Computed values

PBEsol ΔSCF on HSE06 geometries run on SiO2/Si(001) (model 2), Si atom (bonded to 4 Si at 2.33 to 2.36 Å; 2.6 Å from the defect's centre; 6.5 Å into the Si from the interface) at interstitial H (charge -1; 9.1 Å into the Si from the interface) in a stack (remark: atoms' shifts narrowly missed their lab check; one small model of the interface; the frozen core made Si's shifts 12% too large in test molecules) finished: Si 2p chemical shift relative to the same atom in the absence of the defect = -0.50 eV, Si 2p core-level shift in the initial-state approximation, with respect to the same atom in the absence of the defect = -0.47 eV, Si 2p chemical shift due to final-state effects, relative to the same atom in the defect-free system = -0.03 eV
r2SCAN ΔSCF run on diamond cubic Si (No. 227), substitutional Ga next to substitutional Sb (Ga_{Si}–Sb_{Si}), charge 0, atom: Si with 3 Si at 2.34 to 2.35 Å and 1 Ga at 2.36 Å, 2.4 Å from the defect (remark: such values missed their lab check; one k-point can split like atoms by about 0.3 eV; the frozen core may make Si's shifts 10 to 20% too large) finished: binding-energy shift of the Si 2p photoemission peak from its position in the defect-free material = -0.39 eV, initial-state term of ΔE_B(Si 2p) (defective minus perfect crystal) = -0.36 eV, screening contribution to the Si 2p binding-energy shift with respect to the pristine crystal = -0.03 eV